Simulation summary

## monoclinic Sc₂In₃AlN₆ [#6], +1% uniaxial strain along [100]
SevenNet-l3i5 (machine-learned potential) results
volume: 11.9 Å³ per atom

## orthorhombic RuNi₂ [#38]
MS2 results
volume: 11.5 Å³ per atom

## rhombohedral Zn₆InBi [#166]
PET-MAD-S 1.6 (machine-learned potential) results
volume: 19.2 Å³ per atom

## La2SSe2 [P-6m2]
MACE-MPA-0 (machine-learned potential) results
volume: 34.9 Å³ per atom